{"compound": "gaseous AuI2⁻", "system": "singlet, anion of: gold diiodide", "method": "ωB97X-D3(BJ)", "Hirshfeld partial charge on gold [e]": -0.03, "Hirshfeld charge on each I atom [e]": -0.48}
{"compound": "gaseous Au(CNMe)⁺", "system": "singlet, cation of: (methyl isocyanide)gold", "method": "ωB97X-D3(BJ)", "Hirshfeld partial charge on gold [e]": 0.60, "Hirshfeld charge on the methyl isocyanide ligand [e]": 0.40}
{"compound": "gaseous AuMe(CO)", "system": "name: carbonyl(methyl)gold", "method": "ωB97X-D3(BJ)", "Hirshfeld partial charge on gold [e]": 0.21, "Hirshfeld partial charge on the methyl (Me) ligand [e]": -0.26, "Hirshfeld (stockholder) charge of bound CO [e]": 0.04}
{"compound": "gaseous AuMe(C2H4)", "system": "name: (ethylene)(methyl)gold", "method": "ωB97X-D3(BJ)", "Hirshfeld partial charge on gold [e]": 0.23, "Hirshfeld partial charge on the methyl (Me) ligand [e]": -0.27, "ethylene ligand charge (Hirshfeld) [e]": 0.03}
{"compound": "gaseous AuMe2(PMe3)⁻", "system": "singlet, in loosely held pieces, anion of: dimethyl(trimethylphosphine)gold", "method": "ωB97X-D3(BJ)", "Hirshfeld partial charge on gold [e]": 0.01}
{"compound": "gaseous AuCl(N2)", "system": "name: chloro(dinitrogen)gold", "method": "ωB97X-D3(BJ)", "Hirshfeld partial charge on gold [e]": 0.24, "Hirshfeld partial charge on chlorine [e]": -0.34, "Hirshfeld charge on the dinitrogen ligand [e]": 0.10}
{"compound": "gaseous Au(OH)⁺", "system": "doublet, cation of: hydroxogold", "method": "ωB97X-D3(BJ)", "Hirshfeld partial charge on gold [e]": 0.76, "Hirshfeld charge on the hydroxyl group [e]": 0.24, "Hirshfeld spin population on the Au atom": 0.14, "OH ligand Hirshfeld spin population": 0.86}
{"compound": "gaseous AuMe(N2)", "system": "name: (dinitrogen)(methyl)gold", "method": "ωB97X-D3(BJ)", "Hirshfeld partial charge on gold [e]": 0.14, "Hirshfeld partial charge on the methyl (Me) ligand [e]": -0.22, "Hirshfeld charge on the dinitrogen ligand [e]": 0.08}
{"compound": "gaseous AuBr2⁺", "system": "singlet, rearranged, cation of: gold dibromide", "method": "ωB97X-D3(BJ)", "remark": "a ground state's spin is unsure; the ion may have a lower form", "Hirshfeld partial charge on gold [e]": 0.58, "lowest Br Hirshfeld atomic charge [e]": 0.18, "most positive bromine Hirshfeld atomic charge [e]": 0.25}
{"compound": "gaseous AuCl(NH3)", "system": "name: amminechlorogold", "method": "ωB97X-D3(BJ)", "Hirshfeld partial charge on gold [e]": 0.11, "Hirshfeld partial charge on chlorine [e]": -0.39, "Hirshfeld partial charge of the ammonia ligand [e]": 0.28}
{"compound": "gaseous Au(PF3)⁺", "system": "singlet, cation of: (trifluorophosphine)gold", "method": "ωB97X-D3(BJ)", "Hirshfeld partial charge on gold [e]": 0.56, "PF3 ligand charge (Hirshfeld) [e]": 0.44}
{"compound": "gaseous AuMe(CNMe)⁻", "system": "doublet, anion of: methyl(methyl isocyanide)gold", "method": "ωB97X-D3(BJ)", "Hirshfeld partial charge on gold [e]": 0.01, "Hirshfeld partial charge on the methyl (Me) ligand [e]": -0.43, "Hirshfeld charge on the methyl isocyanide ligand [e]": -0.58, "Hirshfeld spin population on the Au atom": 0.14, "Hirshfeld spin population on the methyl ligand": 0.03, "Hirshfeld spin population on the methyl isocyanide ligand": 0.83}
{"compound": "gaseous AuBr3⁺", "system": "doublet, rearranged, cation of: gold tribromide", "method": "ωB97X-D3(BJ)", "Hirshfeld partial charge on gold [e]": 0.33, "lowest Br Hirshfeld atomic charge [e]": 0.17, "most positive bromine Hirshfeld atomic charge [e]": 0.28, "Hirshfeld spin population on the Au atom": 0.16, "minimum Br atomic spin population (Hirshfeld)": 0.00, "maximum Hirshfeld atomic spin population for Br": 0.82}
{"compound": "gaseous AuCl3", "system": "name: gold trichloride", "method": "ωB97X-D3(BJ)", "Hirshfeld partial charge on gold [e]": 0.56, "lowest Cl Hirshfeld atomic charge [e]": -0.24, "most positive chlorine Hirshfeld atomic charge [e]": -0.08}